V$_{2}$Ti$_{2}$N$_{3}$ (space group C2/m, #12) by GGA-PBEsol -> enthalpy of formation -1.53 eV atom⁻¹